Computed values

1. Sr$_{3}$(AsO$_{4}$)$_{2}$ [R-3m]: DFT (r2SCAN) V/N 13.9 Å^3/atom
2. chalcopyrite MgSnAs$_{2}$: hybrid DFT (HSE06) calculated electronic band gap 1.25 eV
3. KSbO$_{3}$ [R-3], temperature: 300: Boltzmann equation in PET-MAD, on a structure that the potential relaxed and DFT didn't coherence fraction κ$_{C}$/κ$_{L}$ at 300 K (MLIP, BTE) 3.32 %, relative weight of the four-phonon channel in the scattering of phonons that carry heat, from MLIP-based Boltzmann transport at 300 K 4.6 %, Λ at κ$_{cum}$/κ$_{L}$ = 0.5 (MLP-based phonon BTE, 300 K) 39.0 nm, BTE-calculated a-axis lattice thermal conductivity κ$_{L}$ at T = 300 K using a machine learning potential (MLP) 7.93 W m⁻¹ K⁻¹, phononic thermal conductivity κ$_{ph}$ parallel to the crystallographic b axis at 300 K from the BTE with a machine learning potential (MLP) 7.93 W m⁻¹ K⁻¹, c-axis lattice thermal conductivity at 300 K from the Boltzmann transport equation with a machine-learned potential 2.95 W m⁻¹ K⁻¹
4. Mg$_{3}$NiSi$_{2}$O$_{8}$ (10-11) [R-3m]: r2SCAN+U E$_{surf}$ 2.03 J/m^2